DFT results

1. SiBr$_{4}$ adsorbed on clean Ge(100)-(2×2), primitive cell, buckled dimers, 0.78 intact molecules per nm²: r²SCAN+rVV10 (remark: at best metastable, as a reacted form is lower in r2SCAN+rVV10) minimum non-bonding separation of adsorbate Br from surface Ge 3.15 Å, maximum change in Br–Si bond length upon adsorption 0.026 Å